Computed values

cadmium aluminum bismuth telluride (CdAlBiTe) in R3m by r2SCAN+rVV10 → volume 33.0 A^3/atom
GeNi$_4$O$_8$Ti in R3m by HSE06 → elastic modulus E at the HSE06 level 160 GPa, shear modulus of elasticity 59.1 GPa, B 179 GPa, minimum shear modulus 46.8 GPa
cesium barium oxide (Cs$_2$Ba$_2$O$_3$) in R$\bar{3}$m by diffusion Monte Carlo on cohesion (with LDA's fixed nodes, against r2SCAN) → DMC correction to the cohesive energy -0.06 eV/atom
titanium chromium copper germanide (Ti$_4$CrCuGe$_5$) in I222 by r2SCAN → calculated band gap 0.00 eV
calcium tantalum nitride (CaTaN$_2$) in R$\bar{3}$m by r2SCAN+DMFT at 600 K, paramagnetic → DMFT quasiparticle mass enhancement m*/m$_b$ 1.07, instantaneous local moment (DFT+DMFT) 1.497 μ_B, charge gap of the paramagnetic DMFT solution 0.0 eV
copper iron oxide (CuFeO$_3$) in R$\bar{3}$ by r2SCAN+U → crystal density 5.69 g/cm³, formation energy ΔE$_{cp}$ relative to the most competing phases 79 meV/atom
Fe$_3$CoGa intermetallic in R$\bar{3}$m, (01$\bar{1}$8) slab by r2SCAN → γ$_{surf}$ 2.36 J/m2
mercury cadmium sulfide (Hg$_3$CdS$_4$) in P$\bar{4}$3m by r2SCAN+rVV10 → incompressibility 62 GPa
Co$_2$Ga intermetallic in Cmcm by r2SCAN → formation energy from the elements 0.01 eV/atom
Cs2S2 in Immm by r2SCAN → net magnetization 0.00 μB/atom
CuPt-ordered GaInP$_2$ in R3m by r2SCAN+rVV10 → crystal density 4.50 g/cm³, formation energy ΔE$_{cp}$ relative to the most competing phases 41 meV/atom, cohesive energy per atom 3.59 eV/atom
Sc3ZnN in Imma by r2SCAN → net magnetization 0.00 μB/atom